First-principles data

compound & system & theory & remark & result \\
\hline
bare W(110) slab & reaction Hf(NMe2)4 → C8H23HfN4* + H* (by C-H scission; Hf(NMe2)4 = tetrakis(dimethylamido)hafnium) at a full inhibitor layer of FC6H4NH2 (bound by FC6H4NH2 → C6H5NF* + ½ H2; 2.7 per nm²), less one molecule per cell,, 1.48 nm² periodic slab, gas held at 10 Pa & transition-state theory on optB88-vdW//r2SCAN+rVV10 & not checked against measurements; with estimated vibrations & Arrhenius activation energy of the reaction from the adsorbed state at 250 °C 0.41 eV; log10 of the surface reaction rate constant relative to the adsorbed state, k in s⁻¹, T = 250 °C 9.1; decadic logarithm of the reverse reaction rate constant, k in s⁻¹, at 250 °C 4.3; log10 of the fraction of impinging molecules that react at 250 °C -2.3 \\
clean TiN(100) & reaction [C2H5S2]* + MoCl5 → Cl* + [C2H5S2]MoCl4* at a full inhibitor layer of 1,2-ethanedithiol (bound by ethanedithiol → C2H5S2* + ½ H2; 3.4 per nm²), 1.78 nm² of surface per supercell & r2SCAN+rVV10 & the reference layer relaxed to a lower form & Bader partial charge on the reacting Ti atom in the transition-state structure 1.89 e; Bader partial charge on the reacting S atom in the transition-state structure -0.52 e; Bader partial charge on the reacting Mo atom in the transition-state structure 1.89 e; Bader partial charge on the reacting Cl atom in the transition-state structure -0.57 e \\